DFT results

## zinc-blende ZnTe
PBEsol results
birefringence (extraordinary less ordinary index): 0.000